DFT results

compound; case; theory; remark; energy of segregation from the centre of the film (negative if exothermic) [eV per Al]
free-standing (001) slab of monoclinic (P21/c) HfO2 with 6 cation layers; 2×1, no adsorbates, 1 Al_Hf + 1 F_O / 53 Å², dopants in cation layer 2 counted from the surface; one-shot HSE06 on r2SCAN+rVV10 orbitals and geometries; the same calculation in r2SCAN+rVV10 missed its lab check; -0.275